Calculated properties

At the r²SCAN level, YCuSi2 in Cmcm shows a resistivity at 300 K of 20 μΩ cm. At the r²SCAN level, Ti3Al7C2 in P-3m1 shows a resistivity at 300 K of 14 μΩ cm. At the GGA-PBEsol level, ScZrN2 in R-3m shows a resistivity at 300 K of 11 μΩ cm. According to r²SCAN, Sc6ZrN7 in R-3m has a resistivity at 300 K of 26 μΩ cm. At the r²SCAN level, TbAlB4 in Cmmm shows a resistivity at 300 K of 11 μΩ cm. At the GGA-PBEsol level, Zr2AsP in P63/mmc shows a resistivity at 300 K of 23 μΩ cm. According to GGA-PBEsol, DyRe2 in P63/mmc has a resistivity at 300 K of 51 μΩ cm. At the r²SCAN level, Lu3Sc4MgIr8 in Pmmm shows a resistivity at 300 K of 3 μΩ cm. According to r²SCAN, PrNiGe in Pnma has a resistivity at 300 K of 123 μΩ cm. At the r²SCAN level, MgRhB in Pnma shows a resistivity at 300 K of 29 μΩ cm. According to r²SCAN, LaNi2CuZn2 in Cmmm has a resistivity at 300 K of 18 μΩ cm. According to r²SCAN, Hf6MoZn5 in Cmmm has a resistivity at 300 K of 59 μΩ cm. According to r²SCAN, Ni3PtZn4 in P4/mmm has a resistivity at 300 K of 4 μΩ cm. According to r²SCAN, MgNi in P4/mmm has a resistivity at 300 K of 4 μΩ cm. According to r²SCAN, L12 ScGa3 in Pm-3m has a resistivity at 300 K of 13 μΩ cm. At the r²SCAN level, Li2HfPt2Ag in P4/mmm shows a resistivity at 300 K of 9 μΩ cm. According to r²SCAN, RbAg3Au2 in P6/mmm has a resistivity at 300 K of 9 μΩ cm. At the r²SCAN level, TaNb3C4 in Cmmm shows a resistivity at 300 K of 24 μΩ cm. According to r²SCAN, Hf2SnB2 in R-3m has a resistivity at 300 K of 14 μΩ cm. At the r²SCAN level, HfBeSi in P63/mmc shows a resistivity at 300 K of 13 μΩ cm. At the r²SCAN level, Ti4C3O in Pm-3m shows a resistivity at 300 K of 20 μΩ cm. According to r²SCAN, copper disulphide in Pa-3 has a resistivity at 300 K of 33 μΩ cm. At the r²SCAN level, Ni2SbTe2 in P63/mmc shows a resistivity at 300 K of 30 μΩ cm. According to r²SCAN, K2Na2Ta3WO12 in R3m has a resistivity at 300 K of 39 μΩ cm.